Simulation summary

PET-OMat-S (machine-learned potential) predicts that the (100) surface of NiPdSi2 [Pmn21] (10.2 Å film) has a surface energy of 1.35 J/m2.